{"formula": "MgZnO2", "sg": "Cm", "xc": "HSE06@PBE", "theoretical VBM–CBM gap [eV]": 3.5, "observed": "Mg0.5Zn0.5O (alloy): band gap 4.5 eV (film, metastable solid solution)"}
{"formula": "Mg2TlCd", "sg": "F-43m", "xc": "PET-MAD-S 1.6 (machine-learned potential)", "volume [Å^3/atom]": 24}